Simulation summary

With harmonic transition-state theory on rev-vdW-DF2, we obtain for the reaction MoF6* + Si* → MoF5* + SiF* on Mo(110) (remark: this method missed its lab check on barriers; an adsorbed state has a lower form, perhaps behind a barrier; only an estimate, as no saddle converged; further bonds break past the saddle) a log10 of the forward rate constant in s⁻¹ at 200 °C, per site at unit coverages of 6.6, a log10 of the forward rate constant in s⁻¹ at 300 °C, per site at unit coverages of 7.8 and a log10 of the forward rate constant in s⁻¹ at 400 °C, per site at unit coverages of 8.6.
Calculations on the reaction Ir(CH2CHCH2)3* + O* → Ir(CH2CHCH2)2* + CH2CH(CH2)O* on Ir(211) with harmonic transition-state theory on RPBE//rev-vdW-DF2 (remark: the path may rise further; a much lower path may exist; only an estimate, as no saddle converged; further bonds break past the saddle) yield a log10 of the forward rate constant in s⁻¹ at 200 °C, per site at unit coverages of -36.9, a log10 of the forward rate constant in s⁻¹ at 300 °C, per site at unit coverages of -27.8, a log10 of the forward rate constant in s⁻¹ at 400 °C, per site at unit coverages of -21.3 and a log10 of the backward rate constant in site⁻¹ s⁻¹ at 300 °C and unit coverages of -29.1.
Calculations on the reaction Mo(HI)N* → MoN* + HI* on Mo/N-terminated β-Mo2N(001) with harmonic transition-state theory on optB88-vdW//rev-vdW-DF2 (remark: the same calculation in rev-vdW-DF2 missed its lab check on barriers) yield a log10 of the rate constant of the forward reaction in s⁻¹ at 200 °C of 9.3, a log10 of the rate constant of the forward reaction in s⁻¹ at 300 °C of 9.9, a log10 of the rate constant of the forward reaction in s⁻¹ at 400 °C of 10.4 and a log10 of the backward rate constant in site⁻¹ s⁻¹ at 300 °C and unit coverages of 11.3.
Calculations on the reaction Al(N(CH3)2)(EtCp)* → Al(N(CH3)2)* + (EtCp)* on Al/Ni-terminated NiAl(110) with harmonic transition-state theory on r²SCAN+rVV10//rev-vdW-DF2 (remark: the same calculation in rev-vdW-DF2 missed its lab check on barriers; no saddle, as the path falls straight to the products) yield a log10 of the rate constant of the forward reaction in s⁻¹ at 200 °C of 3.1, a log10 of the rate constant of the forward reaction in s⁻¹ at 300 °C of 4.9, a log10 of the rate constant of the forward reaction in s⁻¹ at 400 °C of 6.2 and a log10 of the backward rate constant in site⁻¹ s⁻¹ at 300 °C and unit coverages of 8.3.
Calculations on *CH₂CO + *O → *CHCO + *OH on Ru(101̄5) with harmonic transition-state theory on r²SCAN+rVV10//rev-vdW-DF2 (remark: the same calculation in rev-vdW-DF2 missed its lab check on barriers; a lower path, on which other bonds change too, may exist) yield a log10 of the forward rate constant in s⁻¹ at 200 °C, per site at unit coverages of -4.9, a log10 of the forward rate constant in s⁻¹ at 300 °C, per site at unit coverages of -1.7, a log10 of the forward rate constant in s⁻¹ at 400 °C, per site at unit coverages of 0.5 and a log10 of the backward rate constant in site⁻¹ s⁻¹ at 300 °C and unit coverages of -2.5.
Calculations on the reaction NiCp(NO)* → Ni(cyclo[CCHCHCHCH])(NO)* + H* on Si-terminated NiSi2(111) with harmonic transition-state theory on rev-vdW-DF2 (remark: this method missed its lab check on barriers; the barrier may be too low, as DFT didn't follow the whole path) yield a log10 of the rate constant of the forward reaction in s⁻¹ at 200 °C of 0.9, a log10 of the rate constant of the forward reaction in s⁻¹ at 300 °C of 3.0, a log10 of the rate constant of the forward reaction in s⁻¹ at 400 °C of 4.4, a log10 of the backward rate constant in site⁻¹ s⁻¹ at 300 °C and unit coverages of 0.5 and a log10 γ at 300 °C, γ = reaction probability per gas-surface collision of -1.1.
Calculations on the reaction CoH(PF2)(PF3)* → Co(PF2)(PF3)* + H* on Al/Co-terminated CoAl(110) with harmonic transition-state theory on r²SCAN+rVV10//rev-vdW-DF2 (remark: the same calculation in rev-vdW-DF2 missed its lab check on barriers; the slab's lower magnetic state isn't used) yield a log10 of the rate constant of the forward reaction in s⁻¹ at 200 °C of 12.2, a log10 of the rate constant of the forward reaction in s⁻¹ at 300 °C of 12.4, a log10 of the rate constant of the forward reaction in s⁻¹ at 400 °C of 12.6 and a log10 of the backward rate constant in site⁻¹ s⁻¹ at 300 °C and unit coverages of 12.4.
With harmonic transition-state theory on RPBE//rev-vdW-DF2, we obtain for the reaction Al(CH3)2* + CuI* → Al(CH3)2I* + Cu* on Al-terminated θ-CuAl2(001) a log10 of the forward rate constant in s⁻¹ at 200 °C, per site at unit coverages of 4.1, a log10 of the forward rate constant in s⁻¹ at 300 °C, per site at unit coverages of 5.5 and a log10 of the forward rate constant in s⁻¹ at 400 °C, per site at unit coverages of 6.5.
Calculations on the reaction IrCl* → Ir* + Cl* on Al/Ir-terminated IrAl(110) with harmonic transition-state theory on rev-vdW-DF2 (remark: this method missed its lab check on barriers) yield a log10 of the rate constant of the forward reaction in s⁻¹ at 200 °C of 5.7, a log10 of the rate constant of the forward reaction in s⁻¹ at 300 °C of 6.9, a log10 of the rate constant of the forward reaction in s⁻¹ at 400 °C of 7.7 and a log10 of the backward rate constant in site⁻¹ s⁻¹ at 300 °C and unit coverages of 11.6.
With harmonic transition-state theory on rev-vdW-DF2, we obtain for the reaction Ti(N(CH3)2)* → Ti* + N(CH3)2* on Si-terminated C49-TiSi2(021) (axes a < c < b) (remark: this method missed its lab check on barriers) a log10 of the rate constant of the forward reaction in s⁻¹ at 200 °C of -3.5, a log10 of the rate constant of the forward reaction in s⁻¹ at 300 °C of -0.9, a log10 of the rate constant of the forward reaction in s⁻¹ at 400 °C of 0.9 and a log10 of the backward rate constant in site⁻¹ s⁻¹ at 300 °C and unit coverages of 3.4.
With harmonic transition-state theory on RPBE//rev-vdW-DF2, we obtain for *CH₃N → *CH₃ + *N on Al₃Ti(110) (Al-terminated) a log10 of the rate constant of the forward reaction in s⁻¹ at 200 °C of -4.9, a log10 of the rate constant of the forward reaction in s⁻¹ at 300 °C of -1.6, a log10 of the rate constant of the forward reaction in s⁻¹ at 400 °C of 0.7 and a log10 of the backward rate constant in site⁻¹ s⁻¹ at 300 °C and unit coverages of -3.2.
Calculations on *MoO₂Br₂ → *MoOBr₂ + *O on Mo₃Si(110) (Si-terminated) with harmonic transition-state theory on rev-vdW-DF2 (remark: this method missed its lab check on barriers; it probably has a faster way to split) yield a log10 of the rate constant of the forward reaction in s⁻¹ at 200 °C of 5.3, a log10 of the rate constant of the forward reaction in s⁻¹ at 300 °C of 6.7, a log10 of the rate constant of the forward reaction in s⁻¹ at 400 °C of 7.7, a log10 of the backward rate constant in site⁻¹ s⁻¹ at 300 °C and unit coverages of 6.8 and a log10 γ at 300 °C, γ = reaction probability per gas-surface collision of 0.0.